Simulation summary

* tetragonal Sr2NiMoO6(101) surface, terminated by half a layer of Ni, with O beneath, from the bulk band edges: HSE electron affinity (EA) 2.12 eV
* h-BN, Al incorporated on the B sublattice complexed with C incorporated on the B sublattice: PBE0 (0/+) charge transition level above the VBM 4.26 eV, (−/0) charge transition level above the VBM 5.15 eV
* Ca4MgAu(100) surface [F-43m, cubic], terminated by half a layer of Ca, with Ca beneath: r²SCAN electron work function 2.65 eV
* CsDyZnSe3 [Cmcm], (011) surface, ending in Zn over Se, Se, Se and Cs, from the bulk band edges: HSE (remark: 4f levels left out) electron affinity (EA) 2.62 eV
* normal spinel MnGa2O4(110) surface, terminated by half a layer of Ga, with O beneath: r2SCAN+U outward displacement of the outermost Ga atoms relative to the slab centre -0.05 Å
* Nb2P4O15 [P21, monoclinic], W incorporated on the Nb sublattice, position 2a, x/a = 0.22, y/b = 0.98, z/c = 0.9: HSE (remark: further charges may be stable) (0/+) charge transition level above the VBM 3.32 eV, (0/+) charge transition level below the CBM 2.02 eV
* half-Heusler ZrNiSn, B incorporated on the Sn sublattice, at the allowed chemical potentials that minimize its formation energy: r2SCAN with HSE06 band edges formation energy in the +1 charge state with the Fermi level at the valence band maximum 3.64 eV, formation energy in the 0 charge state with the Fermi level at the valence band maximum 3.39 eV, formation energy in the -1 charge state with the Fermi level at the valence band maximum 3.42 eV
* ScAsS3 [Pnma, orthorhombic], antisite As on the S sublattice, 4c position, (x, y, z) = (0.3, 0.25, 0.21), growth chemical potentials minimizing the defect's E_form: r2SCAN+rVV10 with HSE06 band edges formation energy in the +1 charge state with the Fermi level at the valence band maximum 0.46 eV, formation energy in the 0 charge state with the Fermi level at the valence band maximum 1.14 eV, formation energy in the -1 charge state with the Fermi level at the valence band maximum 2.19 eV
* GaSb, antisite Ga on the Sb sublattice complexed with antisite Ga on the Sb sublattice: HSE (3−/2−) charge transition level above the VBM 0.63 eV, (3−/2−) charge transition level below the CBM 0.12 eV
* Ge2VI6 [C2/m, monoclinic]: r2SCAN+U+rVV10 E above hull 5 meV/atom, ρ 5.08 g cm⁻³, heat of formation with spin-orbit effects included -0.443 eV/atom
* BaNb2O6 [Pbam], Co on Nb's site: r2SCAN with HSE06 band edges (+/2+) charge transition level above the VBM 0.58 eV, (+/2+) charge transition level below the CBM 3.49 eV, (0/+) charge transition level above the VBM 1.15 eV, (0/+) charge transition level below the CBM 2.93 eV, (−/0) charge transition level above the VBM 1.31 eV, (−/0) charge transition level below the CBM 2.77 eV
* delafossite AgInO2 [R-3m], Ni on In's site: r2SCAN with HSE06 band edges number of singly occupied orbitals in the +1 charge state 0.00, number of singly occupied orbitals in the 0 charge state 1, number of singly occupied orbitals in the -1 charge state 2
* SrRh2P2(001) surface [I4/mmm, tetragonal], terminated by half a layer of Sr, with P beneath: r²SCAN electron work function 1.64 eV
* ordered In0.5Al0.5As [R3m, rhombohedral], C incorporated on the As sublattice, 3a site at x = 0, y = 0, z = 0.62, growth conditions giving the lowest defect formation energy: r2SCAN+rVV10 with HSE06 band edges defect formation enthalpy with the Fermi energy at midgap 1.52 eV
* CsBiF6 [R-3, rhombohedral]: r²SCAN E above hull 0.0 meV/atom, cohesive energy Ec 3.44 eV/atom, ρ 5.06 g cm⁻³, heat of formation with spin-orbit effects included -2.348 eV/atom
* Ba2TiS4 [Pnma, orthorhombic], Cl incorporated on the S sublattice, 4c (0.02, 0.25, 0.91): r2SCAN+rVV10 with HSE06 band edges (remark: further charges may be stable) (0/+) charge transition level above the VBM 2.25 eV, (0/+) charge transition level below the CBM 0.71 eV
* ordered Ga0.75Al0.25Sb [P-43m, cubic], Mg incorporated on the Al sublattice, at the allowed chemical potentials that minimize its formation energy: r2SCAN+rVV10 with HSE06 band edges formation energy in the 0 charge state with the Fermi level at the valence band maximum 0.83 eV, formation energy in the -1 charge state with the Fermi level at the valence band maximum 0.85 eV
* CoSO4 [Pnma], (100) surface, ending in half a plane of Co over 3 O, from the bulk band edges: r2SCAN+U electron affinity (EA) 3.96 eV
* Ba2Rh3 [P-3m1]: r2SCAN+rVV10 energy cost of exfoliation per unit area (ΔE_exf) 27.6 meV Å⁻², energy per atom required to isolate a layer from the bulk 95 meV/atom, N(EF) of the monolayer 0.84 per eV per atom, single-layer work function Φ 2.17 eV, monolayer thickness t (top to bottom atomic plane) 4.63 Å
* famatinite-type Cu3AsSe4, neutral missing Cu atom, under Cu-rich growth conditions, 2a site at x = 0, y = 0, z = 0: r²SCAN formation energy without structural relaxation 0.60 eV, ΔM_tot 0.0 μB
* BaCuScSe3(011) surface [Cmcm, orthorhombic], Cu-terminated, with 2 Se beneath, from the bulk band edges: HSE ionization potential 5.43 eV
* La3BiO7(001) surface [Cmcm, orthorhombic], La2O3-terminated, with 2 O beneath, from the bulk band edges: r²SCAN electron affinity (EA) 2.37 eV
* CaNi2Al8(010) surface [Pbam, orthorhombic], Al-terminated, with CaAl beneath: r²SCAN outward displacement of the outermost Al atoms relative to the slab centre -0.01 Å
* YAu3(100) surface [Pmmn, orthorhombic], YAu3-terminated, with YAu3 beneath: r²SCAN electron work function 4.13 eV
* B2 ScAl, aluminum–scandium anti-site defect pair, charge: 0: r²SCAN site-exchange energy for two neighboring atoms 1.53 eV
* triclinic Gd2Si2O7(01-1) surface, O-terminated, with O and GdO beneath, from the bulk band edges: r²SCAN ionization potential 6.57 eV
* La2GaN3 [C2/c], (010) surface, ending in 2 La over 2 N, from the bulk band edges: HSE ionization potential 2.74 eV
* K3Ag3As2 [R-3m, rhombohedral], K interstitial, at the allowed chemical potentials that minimize its formation energy: r2SCAN+rVV10 with HSE06 band edges defect formation enthalpy with the Fermi energy at midgap 1.53 eV
* chalcopyrite AgGaS2 [I-42d], Ga vacancy: r2SCAN with HSE06 band edges (remark: further charges may be stable) number of singly occupied orbitals in the +2 charge state 1, number of singly occupied orbitals in the +1 charge state 0.00, number of singly occupied orbitals in the 0 charge state 1, number of singly occupied orbitals in the -1 charge state 2, number of singly occupied orbitals in the -2 charge state 1, number of singly occupied orbitals in the -3 charge state 0.00
* Mg4ZrAg(101) surface [P4/mmm, tetragonal], Mg-terminated, with Mg and ZrAg beneath: r²SCAN mean tensile surface stress (τ11 + τ22)/2 1.3 N/m
* α-Cu2V2O7(010) surface, O-terminated, with CuO beneath, from the bulk band edges: r²SCAN ionization potential 6.99 eV
* 2H-WSe2, C interstitial: r2SCAN+rVV10 with HSE06 band edges (−/0) charge transition level above the VBM 0.74 eV, (−/0) charge transition level below the CBM 0.76 eV, (2−/−) charge transition level above the VBM 1.10 eV, (2−/−) charge transition level below the CBM 0.40 eV